DFT results

Calculations on Na2Co3Al2O8F (P3m1) (no spin) with r2SCAN+U yield a calculated density of 3.92 g/cc.

Calculations on CuNbBr6 (R-3, #148) with r2SCAN+D4, harmonic yield a lowest Γ-point optical phonon frequency (r2SCAN, negative if imaginary) of 21 cm⁻¹, a highest Γ-point phonon frequency without LO-TO splitting (r2SCAN) of 222 cm⁻¹, a lowest cell-doubling phonon frequency (r2SCAN, negative if imaginary) of 32 cm⁻¹, a max. imag. phonon freq. (r2SCAN, listed as negative, 0 if none) of 0 cm⁻¹, a highest phonon frequency calculated with r2SCAN of 271 cm⁻¹ and an average phonon frequency ⟨ω⟩ calculated with r2SCAN of 114 cm⁻¹.

With r²SCAN, we obtain for Mg2FeH4 (Cmcm, #63) a calculated density of 2.87 g/cc, a signed distance to the hull of all other phases (positive above) of 58 meV per atom and an atomization energy per atom of 2.71 eV per atom.

With HSE, we obtain for LaCuOSe (P4/nmm, #129) a calculated band-gap energy of 2.69 eV. Experiment gives LaCuOSe (P4/nmm) a band gap of 2.8 eV (direct).

With r2SCAN+rVV10, we obtain for MnNi3N (Pmmm, #47) a highest magnetic moment on any atom of 3.94 Bohr magnetons, a magnetization of 0.00 T, a magnitude of the spin polarisation of the Fermi-level density of states of 0.0 % and an energy advantage of parallel spin alignment over the best alternative arrangement of -62 meV per magnetic atom.

With r²SCAN, we obtain for CaIr2As2 (I4/mmm, #139) a magnetic moment of 0.00 μB per atom.

With r²SCAN, we obtain for spinel MgSc2Se4 (Fd-3m) a calculated density of 4.09 g/cc, a signed distance to the hull of all other phases (positive above) of -6 meV per atom and an atomization energy per atom of 4.67 eV per atom.

Calculations on LiBO2 (R-3, #148) with r²SCAN yield a calculated density of 2.12 g/cc, a signed distance to the hull of all other phases (positive above) of 57 meV per atom and an atomization energy per atom of 5.87 eV per atom. Measurements on LiBO2 (phase not stated) find a density of 2.18 g/cm³ (298 K, monoclinic).